DFT results

formula & case & theory & remark & E$_{bind}$ (>0 = bound) relative to free OH•, charge 0 before and after [eV] & binding energy (positive if bound) relative to a free OH radical (Fermi level at the VBM of 4H-SiC) [eV] & binding energy (positive if bound) relative to a free OH radical (Fermi level at mid-gap of 4H-SiC) [eV] & binding energy (positive if bound) relative to a free OH radical (Fermi level at the CBM of 4H-SiC) [eV] \\
\hline
an O dangling bond (backed by one Si) with added OH near the interface of SiO2 on the polar faces of 4H-SiC & 3.3 Å into the amorphous SiO2 from interface 1, the Si face, (0001), of 4H-SiC against SiO2 & DFT-r2SCAN & one site in one model; the site was built around H, so may be tight; a lower structure may be missing; not checked against measurements & 2.17 & 2.17 & 1.46 & 0.16 \\